{"compound": "CrB-type ZrAl", "method": "DFT (r2SCAN)", "spin polarisation of the current, negative for the minority spin [%]": 0.00, "lowest plasma frequency of any direction [eV]": 3.34, "highest plasma frequency of any direction [eV]": 6.06, "resistivity times mean free path [10⁻¹⁶ Ω m²]": 13.1, "resistivity times mean free path, along the best axis [10⁻¹⁶ Ω m²]": 7.3, "resistivity times mean free path, along the worst axis [10⁻¹⁶ Ω m²]": 22.2}
{"compound": "MgPdAl", "space_group": "Pnma", "method": "r2SCAN+rVV10", "spin polarisation of the current, negative for the minority spin [%]": 0.00, "root-mean-square Fermi velocity [10⁵ m/s]": 7.81, "lowest plasma frequency of any direction [eV]": 4.70, "resistivity times mean free path [10⁻¹⁶ Ω m²]": 13.1, "resistivity times mean free path, along the best axis [10⁻¹⁶ Ω m²]": 9.5, "resistivity times mean free path, along the worst axis [10⁻¹⁶ Ω m²]": 18.3}
{"compound": "A15 Mo3Sn", "space_group": "Pm-3n", "method": "DFT (r2SCAN)", "spin polarisation of the current, negative for the minority spin [%]": 0.00, "lowest plasma frequency of any direction [eV]": 5.33, "highest plasma frequency of any direction [eV]": 5.33, "resistivity times mean free path [10⁻¹⁶ Ω m²]": 10.0, "resistivity times mean free path, along the best axis [10⁻¹⁶ Ω m²]": 10.0, "resistivity times mean free path, along the worst axis [10⁻¹⁶ Ω m²]": 10.0}
{"compound": "monoclinic K₅Bi₂As₂", "space_group": "C2/m", "method": "r2SCAN+rVV10", "spin polarisation of the current, negative for the minority spin [%]": 0.00, "root-mean-square Fermi velocity [10⁵ m/s]": 2.98, "lowest plasma frequency of any direction [eV]": 0.44, "resistivity times mean free path [10⁻¹⁶ Ω m²]": 107.1, "resistivity times mean free path, along the best axis [10⁻¹⁶ Ω m²]": 42.8, "resistivity times mean free path, along the worst axis [10⁻¹⁶ Ω m²]": 669.3}